Formula & Symmetry & Method & K0 [GPa] \\
\hline
Cu1 Fe1 O3 S1 Sr2 & P4/nmm & r2SCAN & 101 \\
Ge3 Ni1 Sm1 & Cmmm & r2SCAN & 105 \\
Co1 Pt4 & I4/m & r2SCAN & 242 \\
C16H22CdN4O8 & P-1 & r2SCAN+rVV10 & 25 \\
O1 S2 Sn1 Y1 & P4/nmm & r2SCAN+rVV10 & 64 \\
Ba1 Cu2 Ge1 Se4 & P3_121 & r2SCAN+rVV10 & 54 \\
Ir1 Pt1 Sn4 & P4/mmm & r2SCAN & 119 \\
Al3 Au4 La2 Si1 & P-4m2 & r2SCAN & 104 \\
Cu5 In2 S7 & C2 & r2SCAN & 81 \\
Ag2 Mn1 Ni1 O4 & P2/m & r2SCAN+U & 153 \\
Sc1 Si1 Y1 & I4/mmm & r2SCAN & 77 \\
Au1 Br1 Se1 & Pnma & r2SCAN+rVV10 & 31 \\